{"formula": "B2 TiOs", "sg": "Pm3̄m", "case": "(211) face", "xc": "PBE", "vacuum work function [eV]": 3.85}